First-principles data

compound; system; theory; remark; result
SnO2:Sb (P42/mnm, 6.25% of the Sn sublattice, [Sb] = 1.7×10²¹ cm⁻³); periodically repeated neutral dopants, lattice constants fixed at the undoped r2SCAN values, no SOC; TASK on r²SCAN geometries; not checked against measurements; "valence-band shift ΔEv relative to the undoped crystal, aligned at the host cores -0.065 eV; spectral weight retained by the valence band edge 99 %; antimony character of the valence band edge 0.0 %; doping-induced conduction band edge shift (aligned at the host cores) -0.319 eV; fraction of spectral weight preserved at the conduction band edge 96 %; Sb share of the CB edge 8.8 %"
Si3Ge:Sb (P-4m2, [Sb] = 2.5×10²⁰ cm⁻³, 2.08% of Ge sites); ordered alloy, neutral dopants in a periodic supercell, undoped r2SCAN lattice parameters, without SOC; LAK on r²SCAN geometries; not checked against measurements; "valence-band shift ΔEv relative to the undoped crystal, aligned at the host cores -0.013 eV; spectral weight retained by the valence band edge 99 %; antimony character of the valence band edge 0.7 %; doping-induced conduction band edge shift (aligned at the host cores) -0.051 eV; fraction of spectral weight preserved at the conduction band edge 98 %; Sb share of the CB edge 3.0 %"
GaAs (F-43m) with Ge replacing 3.12% of the Ga atoms (6.9×10²⁰ cm⁻³); periodically repeated neutral dopants, lattice constants fixed at the undoped r2SCAN values, no SOC; r²SCAN; not checked against measurements; "valence-band shift ΔEv relative to the undoped crystal, aligned at the host cores -0.037 eV; spectral weight retained by the valence band edge 100 %; germanium character of the valence band edge 0.5 %; doping-induced conduction band edge shift (aligned at the host cores) -0.208 eV; fraction of spectral weight preserved at the conduction band edge 68 %; Ge share of the CB edge 9.9 %"
F-43m 3C-SiC with 0.926% N occupancy of the C site (4.5×10²⁰ cm⁻³); periodically repeated neutral dopants, lattice constants fixed at the undoped r2SCAN values, no SOC; TASK on r²SCAN geometries; not checked against measurements; "valence-band shift ΔEv relative to the undoped crystal, aligned at the host cores -0.019 eV; spectral weight retained by the valence band edge 98 %; nitrogen character of the valence band edge 0.2 %; doping-induced conduction band edge shift (aligned at the host cores) -0.036 eV; fraction of spectral weight preserved at the conduction band edge 99 %; N share of the CB edge 0.5 %"
SiGe (space group F-43m) doped with Pb to 1.5×10²¹ cm⁻³ (6.25% substitution of Ge); ordered alloy, neutral dopants in a periodic supercell, undoped r2SCAN lattice parameters, without SOC; TASK on r²SCAN geometries; not checked against measurements; "valence-band shift ΔEv relative to the undoped crystal, aligned at the host cores 0.097 eV; spectral weight retained by the valence band edge 95 %; lead character of the valence band edge 6.6 %; doping-induced conduction band edge shift (aligned at the host cores) -0.012 eV; fraction of spectral weight preserved at the conduction band edge 95 %; Pb share of the CB edge 5.1 %"
Zn-site-doped ZnO (P63mc, [Si]/([Si]+[Zn]) = 6.25%, N_Si = 2.6×10²¹ cm⁻³); periodically repeated neutral dopants, lattice constants fixed at the undoped r2SCAN values, no SOC; r²SCAN; not checked against measurements; "valence-band shift ΔEv relative to the undoped crystal, aligned at the host cores -0.032 eV; spectral weight retained by the valence band edge 67 %; silicon character of the valence band edge 0.0 %; doping-induced conduction band edge shift (aligned at the host cores) -0.334 eV; fraction of spectral weight preserved at the conduction band edge 93 %; Si share of the CB edge 2.9 %"
heavily W-doped In2O3 (Ia-3) with 3.12% substitution on the In sublattice (9.5×10²⁰ cm⁻³); periodic neutral impurity centers of point group 2, first coordination shell of 6 O, pristine r2SCAN lattice vectors, non-SOC calculation; r²SCAN; "not checked against measurements; another form is close in energy, and other methods may prefer it"; "valence-band shift ΔEv relative to the undoped crystal, aligned at the host cores -0.056 eV; spectral weight retained by the valence band edge 90 %; tungsten character of the valence band edge 0.0 %; exchange splitting of the valence band maximum (minority minus majority spin) 0.015 eV; doping-induced conduction band edge shift (aligned at the host cores) 0.006 eV; fraction of spectral weight preserved at the conduction band edge 99 %"
lutetium-doped R3m InGaZnO4 with a dopant concentration of 1.4×10²¹ cm⁻³ (11.1% of the indium sites); Ga and Zn ordered into separate layers, periodic impurities in the neutral charge state, lattice vectors from r2SCAN before doping, SOC off; r²SCAN; not checked against measurements; "valence-band shift ΔEv relative to the undoped crystal, aligned at the host cores -0.007 eV; spectral weight retained by the valence band edge 99 %; lutetium character of the valence band edge 0.1 %; doping-induced conduction band edge shift (aligned at the host cores) 0.121 eV; fraction of spectral weight preserved at the conduction band edge 98 %; Lu share of the CB edge 1.3 %"
SiC (polytype 3C, space group F-43m, dopant Ga, Si-site dopant occupancy 3.7%, concentration 1.8×10²¹ cm⁻³); periodically repeated neutral dopants, lattice constants fixed at the undoped r2SCAN values, no SOC; r²SCAN; not checked against measurements; "valence-band shift ΔEv relative to the undoped crystal, aligned at the host cores 0.200 eV; spectral weight retained by the valence band edge 77 %; gallium character of the valence band edge 7.4 %; doping-induced conduction band edge shift (aligned at the host cores) 0.117 eV; fraction of spectral weight preserved at the conduction band edge 98 %; Ga share of the CB edge 2.4 %"
In-doped 4H-SiC (P6₃mc, 1.3×10²¹ cm⁻³, 2.78% of C sites substituted); neutral dopant in a periodic supercell, hexagonal site with 4 Si neighbors, undoped r2SCAN lattice parameters, 3m site symmetry, without SOC; HSE06 on r²SCAN geometries; "not checked against measurements; another form is close in energy, and other methods may prefer it"; "valence-band shift ΔEv relative to the undoped crystal, aligned at the host cores -0.186 eV; spectral weight retained by the valence band edge 80 %; indium character of the valence band edge 0.7 %; exchange splitting of the valence band maximum (minority minus majority spin) 0.013 eV; doping-induced conduction band edge shift (aligned at the host cores) 0.004 eV; fraction of spectral weight preserved at the conduction band edge 89 %"
Si3Ge:Te (P-4m2, [Te] = 2.5×10²⁰ cm⁻³, 2.08% of Ge sites); ordered alloy, neutral dopants in a periodic supercell, undoped r2SCAN lattice parameters, without SOC; TASK on r²SCAN geometries; "not checked against measurements; its carriers are neither clearly free nor bound"; "valence-band shift ΔEv relative to the undoped crystal, aligned at the host cores -0.026 eV; spectral weight retained by the valence band edge 98 %; tellurium character of the valence band edge 0.6 %"
InP (F-43m) with Te replacing 3.7% of the P atoms (7.3×10²⁰ cm⁻³); neutral dopants in a periodic supercell, lattice constants fixed at the undoped r2SCAN+rVV10 values, without SOC; TASK on r²SCAN geometries; not checked against measurements; "valence-band shift ΔEv relative to the undoped crystal, aligned at the host cores -0.048 eV; spectral weight retained by the valence band edge 99 %; tellurium character of the valence band edge 3.1 %; doping-induced conduction band edge shift (aligned at the host cores) -0.051 eV; fraction of spectral weight preserved at the conduction band edge 97 %; Te share of the CB edge 0.8 %"
SnO2:As (P42/mnm, 4.17% of the Sn sublattice, [As] = 1.1×10²¹ cm⁻³); periodically repeated neutral dopants, lattice constants fixed at the undoped r2SCAN values, no SOC; r²SCAN; not checked against measurements; "valence-band shift ΔEv relative to the undoped crystal, aligned at the host cores 0.004 eV; spectral weight retained by the valence band edge 99 %; arsenic character of the valence band edge 0.0 %; doping-induced conduction band edge shift (aligned at the host cores) -0.329 eV; fraction of spectral weight preserved at the conduction band edge 90 %; As share of the CB edge 6.5 %"
3C-SiC (F-43m) with Al on 3.12% of the Si sites (1.5×10²¹ cm⁻³); periodic array of neutral dopants, at the undoped r2SCAN lattice, no spin-orbit coupling; HSE06 on r²SCAN geometries; not checked against measurements; "valence-band shift ΔEv relative to the undoped crystal, aligned at the host cores 0.131 eV; spectral weight retained by the valence band edge 94 %; aluminum character of the valence band edge 2.0 %; doping-induced conduction band edge shift (aligned at the host cores) 0.075 eV; fraction of spectral weight preserved at the conduction band edge 100 %; Al share of the CB edge 1.6 %"
heavily indium-doped silicon (Fd-3m, 3.12% of sites substituted, 1.5×10²¹ cm⁻³); periodically repeated neutral dopants, lattice constants fixed at the undoped r2SCAN values, no SOC; r²SCAN; not checked against measurements; "valence-band shift ΔEv relative to the undoped crystal, aligned at the host cores 0.305 eV; spectral weight retained by the valence band edge 82 %; indium character of the valence band edge 12 %; doping-induced conduction band edge shift (aligned at the host cores) 0.106 eV; fraction of spectral weight preserved at the conduction band edge 96 %; In share of the CB edge 3.9 %"
Si3Ge (P-4m2) with B on 12.5% of the Ge sites (1.5×10²¹ cm⁻³); ordered alloy, periodic array of neutral dopants, at the undoped r2SCAN lattice, no spin-orbit coupling; TASK on r²SCAN geometries; not checked against measurements; "valence-band shift ΔEv relative to the undoped crystal, aligned at the host cores 0.134 eV; spectral weight retained by the valence band edge 98 %; boron character of the valence band edge 3.8 %; doping-induced conduction band edge shift (aligned at the host cores) 0.140 eV; fraction of spectral weight preserved at the conduction band edge 85 %; B share of the CB edge 1.1 %"
hexagonal ZnO (P63mc) in which In substitutes for 1.39% of the Zn (dopant concentration 5.9×10²⁰ cm⁻³); periodically repeated neutral dopants, lattice constants fixed at the undoped r2SCAN values, no SOC; r²SCAN; not checked against measurements; "valence-band shift ΔEv relative to the undoped crystal, aligned at the host cores -0.014 eV; spectral weight retained by the valence band edge 98 %; indium character of the valence band edge 0.0 %; doping-induced conduction band edge shift (aligned at the host cores) -0.084 eV; fraction of spectral weight preserved at the conduction band edge 98 %; In share of the CB edge 3.7 %"
SiGe (F-43m) with P replacing 0.926% of the Ge atoms (2.2×10²⁰ cm⁻³); ordered alloy, neutral dopants in a periodic supercell, undoped r2SCAN lattice parameters, without SOC; r²SCAN; not checked against measurements; "valence-band shift ΔEv relative to the undoped crystal, aligned at the host cores -0.017 eV; spectral weight retained by the valence band edge 99 %; phosphorus character of the valence band edge 0.3 %; doping-induced conduction band edge shift (aligned at the host cores) -0.027 eV; fraction of spectral weight preserved at the conduction band edge 98 %; P share of the CB edge 1.4 %"
niobium-doped R3m InGaZnO4 with a dopant concentration of 3.1×10²¹ cm⁻³ (25% of the indium sites); crystal with Ga and Zn in separate layers, periodic array of neutral dopants, at the undoped r2SCAN lattice, site symmetry 3m, no spin-orbit coupling; LAK on r²SCAN geometries; "not checked against measurements; another form is close in energy, and other methods may prefer it; its carriers are neither clearly free nor bound"; "valence-band shift ΔEv relative to the undoped crystal, aligned at the host cores 0.011 eV; spectral weight retained by the valence band edge 98 %; niobium character of the valence band edge 0.1 %; exchange splitting of the valence band maximum (minority minus majority spin) 0.004 eV"
SiGe (F-43m) with C replacing 3.7% of the Ge atoms (8.7×10²⁰ cm⁻³); ordered alloy, neutral dopants in a periodic supercell, undoped r2SCAN lattice parameters, without SOC; HSE06 on r²SCAN geometries; not checked against measurements; "valence-band shift ΔEv relative to the undoped crystal, aligned at the host cores -0.009 eV; spectral weight retained by the valence band edge 96 %; carbon character of the valence band edge 1.1 %; doping-induced conduction band edge shift (aligned at the host cores) -0.049 eV; fraction of spectral weight preserved at the conduction band edge 89 %; C share of the CB edge 2.9 %"
F-43m 3C-SiC with 1.56% As occupancy of the C site (7.6×10²⁰ cm⁻³); periodically repeated neutral dopants, lattice constants fixed at the undoped r2SCAN values, no SOC; r²SCAN; not checked against measurements; "valence-band shift ΔEv relative to the undoped crystal, aligned at the host cores 0.024 eV; spectral weight retained by the valence band edge 94 %; arsenic character of the valence band edge 4.3 %; doping-induced conduction band edge shift (aligned at the host cores) -0.062 eV; fraction of spectral weight preserved at the conduction band edge 99 %; As share of the CB edge 1.3 %"
SiGe (space group F-43m) doped with Sn to 1.5×10²¹ cm⁻³ (6.25% substitution of Si); ordered alloy, neutral dopants in a periodic supercell, undoped r2SCAN lattice parameters, without SOC; LAK on r²SCAN geometries; not checked against measurements; "valence-band shift ΔEv relative to the undoped crystal, aligned at the host cores 0.074 eV; spectral weight retained by the valence band edge 96 %; tin character of the valence band edge 6.7 %; doping-induced conduction band edge shift (aligned at the host cores) 0.004 eV; fraction of spectral weight preserved at the conduction band edge 98 %; Sn share of the CB edge 4.1 %"
GaAs (space group F-43m) doped with S to 1.4×10²¹ cm⁻³ (6.25% substitution of As); periodically repeated neutral dopants, lattice constants fixed at the undoped r2SCAN values, no SOC; TASK on r²SCAN geometries; not checked against measurements; "valence-band shift ΔEv relative to the undoped crystal, aligned at the host cores -0.152 eV; spectral weight retained by the valence band edge 95 %; sulfur character of the valence band edge 2.5 %; doping-induced conduction band edge shift (aligned at the host cores) -0.248 eV; fraction of spectral weight preserved at the conduction band edge 94 %; S share of the CB edge 4.1 %"
InAs (F-43m) with Zn on 6.25% of the In sites (1.1×10²¹ cm⁻³); periodic array of neutral dopants, at the undoped r2SCAN+rVV10 lattice, no spin-orbit coupling; LAK on r²SCAN geometries; not checked against measurements; "valence-band shift ΔEv relative to the undoped crystal, aligned at the host cores 0.100 eV; spectral weight retained by the valence band edge 99 %; zinc character of the valence band edge 2.6 %; doping-induced conduction band edge shift (aligned at the host cores) 0.090 eV; fraction of spectral weight preserved at the conduction band edge 100 %; Zn share of the CB edge 2.5 %"
Zn-site-doped ZnO (P63mc, [Ti]/([Ti]+[Zn]) = 2.78%, N_Ti = 1.2×10²¹ cm⁻³); periodically repeated neutral dopants, lattice constants fixed at the undoped r2SCAN values, no SOC; TASK on r²SCAN geometries; "not checked against measurements; dopant states pin the Fermi level, so the carrier count is an estimate"; "valence-band shift ΔEv relative to the undoped crystal, aligned at the host cores -0.010 eV; spectral weight retained by the valence band edge 83 %; titanium character of the valence band edge 0.1 %; exchange splitting of the valence band maximum (minority minus majority spin) 0.000 eV; doping-induced conduction band edge shift (aligned at the host cores) -0.069 eV; fraction of spectral weight preserved at the conduction band edge 98 %"
InAs (F-43m) with Ge replacing 3.12% of the In atoms (5.6×10²⁰ cm⁻³); neutral dopants in a periodic supercell, lattice constants fixed at the undoped r2SCAN+rVV10 values, without SOC; LAK on r²SCAN geometries; not checked against measurements; "valence-band shift ΔEv relative to the undoped crystal, aligned at the host cores -0.034 eV; spectral weight retained by the valence band edge 99 %; germanium character of the valence band edge 0.3 %; doping-induced conduction band edge shift (aligned at the host cores) -0.191 eV; fraction of spectral weight preserved at the conduction band edge 87 %; Ge share of the CB edge 5.0 %"
tetragonal SnO2 (P42/mnm) doped with 8.6×10²⁰ cm⁻³ W (3.12% of the Sn sites); periodically repeated neutral dopants, lattice constants fixed at the undoped r2SCAN values, no SOC; LAK on r²SCAN geometries; not checked against measurements; "valence-band shift ΔEv relative to the undoped crystal, aligned at the host cores -0.034 eV; spectral weight retained by the valence band edge 98 %; tungsten character of the valence band edge 0.0 %; exchange splitting of the valence band maximum (minority minus majority spin) -0.001 eV; doping-induced conduction band edge shift (aligned at the host cores) 0.048 eV; fraction of spectral weight preserved at the conduction band edge 96 %"
zirconium-doped R3m InGaZnO4 with a dopant concentration of 3.1×10²¹ cm⁻³ (25% of the indium sites); Ga and Zn ordered into separate layers, periodic impurities in the neutral charge state, lattice vectors from r2SCAN before doping, SOC off; LAK on r²SCAN geometries; not checked against measurements; "valence-band shift ΔEv relative to the undoped crystal, aligned at the host cores -0.017 eV; spectral weight retained by the valence band edge 98 %; zirconium character of the valence band edge 0.0 %; doping-induced conduction band edge shift (aligned at the host cores) 0.181 eV; fraction of spectral weight preserved at the conduction band edge 93 %; Zr share of the CB edge 1.6 %"
P-4m2 Si3Ge with 12.5% P substitution on the Ge sublattice (1.5×10²¹ cm⁻³); ordered alloy, neutral dopants in a periodic supercell, undoped r2SCAN lattice parameters, without SOC; HSE06 on r²SCAN geometries; not checked against measurements; "valence-band shift ΔEv relative to the undoped crystal, aligned at the host cores -0.115 eV; spectral weight retained by the valence band edge 96 %; phosphorus character of the valence band edge 2.4 %; doping-induced conduction band edge shift (aligned at the host cores) -0.187 eV; fraction of spectral weight preserved at the conduction band edge 96 %; P share of the CB edge 8.6 %"
ZnO (P63mc) with Ge on 2.08% of the Zn sites (8.8×10²⁰ cm⁻³); periodic array of neutral dopants, at the undoped r2SCAN lattice, no spin-orbit coupling; TASK on r²SCAN geometries; not checked against measurements; "valence-band shift ΔEv relative to the undoped crystal, aligned at the host cores -0.022 eV; spectral weight retained by the valence band edge 90 %; germanium character of the valence band edge 0.0 %; doping-induced conduction band edge shift (aligned at the host cores) -0.212 eV; fraction of spectral weight preserved at the conduction band edge 96 %; Ge share of the CB edge 3.3 %"
SiGe (space group F-43m) doped with In to 1.5×10²¹ cm⁻³ (6.25% substitution of Ge); ordered alloy, neutral dopants in a periodic supercell, undoped r2SCAN lattice parameters, without SOC; TASK on r²SCAN geometries; not checked against measurements; "valence-band shift ΔEv relative to the undoped crystal, aligned at the host cores 0.286 eV; spectral weight retained by the valence band edge 89 %; indium character of the valence band edge 8.3 %; doping-induced conduction band edge shift (aligned at the host cores) 0.115 eV; fraction of spectral weight preserved at the conduction band edge 97 %; In share of the CB edge 2.6 %"
Ge (Fd-3m) doped with 1.56 at.% substitutional C (6.8×10²⁰ cm⁻³); periodic dopants in charge state q = 0, undoped lattice parameters from r2SCAN, w/o SOC, CB edge taken as Ec(L); LAK on r²SCAN geometries; not checked against measurements; "valence-band shift ΔEv relative to the undoped crystal, aligned at the host cores -0.017 eV; spectral weight retained by the valence band edge 97 %; carbon character of the valence band edge 1.2 %; doping-induced conduction band edge shift (aligned at the host cores) -0.092 eV; fraction of spectral weight preserved at the conduction band edge 93 %; C share of the CB edge 1.4 %"